First-principles data

Crystal  Symmetry  System  Theory  Result  experiment
PbThSi<sub>2</sub>O<sub>8</sub>  I-4m2, tetragonal  -  r²SCAN+rVV10  E<sub>form</sub> -2.75 eV/atom  -
CrTiO5  P-1  -  r²SCAN+rVV10  mass per unit volume 3.67 g/cc; decomposition energy (negative if stable) 31 meV atom⁻¹; atomization energy per atom 5.66 eV/atom  -
1T-CoS<sub>2</sub>(0001) surface  -  spin polarization neglected  PBE  surface energy 0.16 J m-2  -
KMo<sub>3</sub>Se<sub>3</sub>  P6<sub>3</sub>/m, hexagonal  -  PBE  magnetization M 0.00 Bohr magnetons per atom  -
TlGaS<sub>2</sub>  I4/mcm, tetragonal  -  HSE06  calculated energy band gap 1.24 eV  TlGaS2 (C2/c): band gap 2.45 eV (direct)
RbPbBr<sub>3</sub>  Pnma, orthorhombic  -  r²SCAN+rVV10  average volume per atom 36.8 Å³ per atom  -
Na<sub>2</sub>MoO<sub>4</sub>  Cmcm, orthorhombic  -  r²SCAN  self-trapping energy of the electron polaron 1.13 eV; separation between the self-trapped electron level and the bottom of the conduction band 2.50 eV; depth of the small electron polaron state localised on molybdenum 2.50 eV  -
Ag on Pd(100), at 260 K and 0.05 ML/s  -  -  VASP (PBE)  surface diffusion barrier on terraces 0.474 eV; activation energy for step descent 0.469 eV; log₁₀ of the nucleation density in islands/cm² 12.77; bare area fraction of the seed at θ = 1 ML 20.4 %; atoms embedded in the seed layer by exchange 0.0 %  -